Computed values

crystal  case  functional  remark  result
a Se vacancy near the interface of amorphous Al2O3 on monolayer WSe2  1.6 Å into the monolayer WSe2 from interface 1, at a site bonded to 3 W  HISS  one site in one model; includes a wider rearrangement of the stack; the same calculation in HSE06 missed its lab check  (0/-1) charge transition level above the VBM of monolayer WSe2 1.16 eV
an O vacancy with added NH near the interface of amorphous HfO2 on monolayer WSe2  2.0 Å into the amorphous HfO2 from interface 1  HISS  one site in one model; one charge is only metastable; the passivant doesn't stay bonded at the defect; the same calculation in HSE06 missed its lab check  (0/-1) charge transition level above the VBM of monolayer WSe2 4.58 eV; (0/-2) charge transition level above the VBM of monolayer WSe2 2.29 eV; (-1/-2) charge transition level above the VBM of monolayer WSe2 -0.01 eV